Computed values

The reaction O-H* + HfCp2Me2 → O-Hf(C5H5)2Me* + CH4 (first ligand exchange) on hydroxylated monoclinic HfO2(-111), with 2.3 terminal OH and 2.3 bridging OH per nm² (1.31 nm² cell) was studied in r²SCAN+rVV10, where its H-C distance at the transition state (a bond that the reaction forms) equals 1.48 Å, its Hf-O distance at the transition state (a bond that the reaction forms) equals 2.19 Å, its O-H distance at the transition state (a bond that the reaction breaks) equals 1.13 Å, its Hf-C distance at the transition state (a bond that the reaction breaks) equals 2.60 Å and its lower bound on the transition state's imaginary frequency equals 788 cm-1.
O-covered Ru(0001) at a coverage of 15.9 O atoms/nm², starting from the clean surface (0.76 nm² surface cell) was studied in r²SCAN+rVV10 (remark: from a provisional projection), where its mean ICOHP of the intact back bonds to Ru before the modification (surface Ru bonded to 3 O of the added atoms) equals -1.57 eV and its mean ICOHP of the intact back bonds to Ru after the modification (surface Ru bonded to 3 O of the added atoms) equals -1.19 eV.
Within LDA on r²SCAN geometries, slip by 1/2[11̄0] on the (111) plane in cubic ZnSe (F4̄3m) (shuffle set, εxx = εyy = +2% with x and y in the slip plane) (remark: not checked against measurements) is found to have a unstable stacking fault energy (also relaxed sideways) of 781 mJ/m².
Within transition-state theory on rev-vdW-DF2//r²SCAN+rVV10, the reaction Hf(NO3)4 → HfN3O10* + O* + NO* (in which further bonds part too) on clean (110) facet of W (10 Pa gas pressure, 1.13 nm² cell) (remark: this method missed its lab check on sticking probabilities; a lower, reacted state exists; an upper limit; no saddle was found; other bonds change too) is found to have a log10 of the net rate per site in s⁻¹, ignoring competing reactions (150 °C) of 4.1, a log10 of the net rate per site in s⁻¹, ignoring competing reactions (250 °C) of 4.0, a log10 of the net rate per site in s⁻¹, ignoring competing reactions (350 °C) of 4.0 and a log10 of the net rate per site in s⁻¹, ignoring competing reactions (450 °C) of 4.0.